First-principles data

tetragonal AlRbSiS4 (I-4) by r2SCAN -> density 2.33 g/cm³, energy above competing phases -31 meV/atom, cohesive energy 4.22 eV/atom
cubic Ni4FeZr (F-43m) by r2SCAN -> density 8.42 g/cm³, cohesive energy 5.09 eV/atom, states at Fermi level 0.472 per eV per atom
SrCd2 (Imma) by r2SCAN -> density 5.96 g/cm³, cohesive energy 1.69 eV/atom, states at Fermi level 0.60 per eV per atom
triclinic hexasodium disilicate (Na6Si2O7) (P1) by LDA -> density 2.77 g/cm³